DFT results

We ran DFT-r2SCAN on CuF [I4/mmm] and found that its mass per unit volume is 5.02 g/cc and its energy of cohesion is 3.47 eV/atom.
We ran DFT-r2SCAN on MnIr2Al4 [R-3m] and found that its calculated band gap E_g is 0.0 eV.
When Ba2LuO5 [P2] is calculated with DFT-r2SCAN, the atomic volume is 17 Å³/atom.
When La3MoAs5 [P63/m] is calculated with DFT-r2SCAN, the atomic volume is 24 Å³/atom.
When Fe9ZnAl17 [I4mm] is calculated with DFT-r2SCAN, the formation energy per atom is -0.2 eV/atom.
We ran r2SCAN+U on SrFe2O4 [P2_1] and found that its calculated smallest valence-to-conduction band separation at the same k-point is 3.51 eV and its calculated band gap including spin-orbit coupling is 3.48 eV.
When Cd4MnTeSe4 [I-4] is calculated with DFT-HSE06, the calculated smallest valence-to-conduction band separation at the same k-point is 1.48 eV.
We ran DFT-r2SCAN on FeScGaAlN4 [P3m1] and found that its formation energy per atom is -1.1 eV/atom.
When CsFePO5 [P-1] is calculated with r2SCAN+U, the magnetization M is 0.0 Bohr magnetons per atom.
We ran r2SCAN+rVV10 on ScVWO7 [R-3m] and found that its formation energy per atom is -2.7 eV/atom.
We ran HSE06+D3 on Re(NH3)2O(OH)2·2H2O [P-1] (remark: the magnetic order is undecided) and found that its magnetization M is 0.1 Bohr magnetons per atom.
We ran DFT-r2SCAN on CaAg2WS4 [Pca2_1] and found that its magnetization M is 0.0 Bohr magnetons per atom.
We ran DFT-r2SCAN on SmBiMn2Si2O10 [C2] (remark: 4f moments left out) and found that its largest atomic magnetic moment is 3.12 Bohr magnetons, its saturation magnetisation μ_0M_s is 0.00 T and its lowest energy among non-FM spin configurations, referenced to FM is -7 meV per magnetic atom.
When MgNpRuO6 [Cmm2] is calculated with DFT-r2SCAN (remark: the magnetic order is undecided), the largest atomic magnetic moment is 1.10 Bohr magnetons, the saturation magnetisation μ_0M_s is 0.00 T and the absolute value of the spin polarization at E_F is 0.00 %.
We ran DFT-r2SCAN on ScF3 [P-31c] and found that its G is 31 GPa and its E-modulus is 69 GPa.
We ran r2SCAN+rVV10 on the (001) facet of ZnInGaS4 [P2_1/m] and found that its γ_surf is 0.1 J/m².
When ZnAl2Si2 [Cmcm] is calculated with DFT-r2SCAN, the mass per unit volume is 3.31 g/cc, the energy above the lowest-energy combination of other phases is 36 meV/atom, the energy of cohesion is 3.56 eV/atom and the total density of states (TDOS) at E_F is 0.21 per eV per atom.
When V6ZnSn [Pm-3] is calculated with DFT-r2SCAN, the atomic volume is 15 Å³/atom.
When copper niobium sulfide [I-4] is calculated with DFT-HSE06, the calculated smallest valence-to-conduction band separation at the same k-point is 2.45 eV.
When RbAlSiTe4 [I222] is calculated with DFT-r2SCAN, the formation energy per atom is -0.6 eV/atom.
When Fe2Ru2CuGa7 [C2] is calculated with DFT-r2SCAN, the formation energy per atom is -0.1 eV/atom.
When FeSn2Ge [P3] is calculated with DFT-r2SCAN, the atomic volume is 26 Å³/atom.
We ran r2SCAN+U on V2B2O5 [P-1] and found that its largest atomic magnetic moment is 2.25 Bohr magnetons, its saturation magnetisation μ_0M_s is 0.00 T and its lowest energy among non-FM spin configurations, referenced to FM is -67 meV per magnetic atom.
When the (110) facet of ordered ZnGeSb0.25As1.75 [F-43m] is calculated with DFT-r2SCAN, the vacuum work function is 4.9 eV.